Calculated properties

cubic Ho3Ir4Ge13 [Pm-3n]
functional: r²SCAN
remark: 4f levels left out
calculated energy gap: 0.00 eV

monoclinic CrGe2Br6 [C2/m]
functional: HSE
calculated energy gap: 2.50 eV

C30H28N2NiS4 [P-1]
functional: HSE
calculated energy gap: 3.61 eV

monoclinic Tl3Sr2NpS6 [C2/m]
functional: HSE
calculated energy gap: 1.34 eV